Simulation summary

We ran RPBE on the (010) surface of monoclinic HfO2 (P21/c) (10.4 Å film) (remark: doubtful: it includes the strain energy of another functional's geometry) and found that its γ_surf is 2.2 J m-2.

When ordered Ba0.5Sr0.5TiO3 (No. 225) is calculated with PBE (remark: doubtful: the cell and its end members may not have kept one structure), the enthalpy of mixing ΔH_mix from the Pm-3m end members SrTiO3 and BaTiO3 is 7.636 meV atom⁻¹.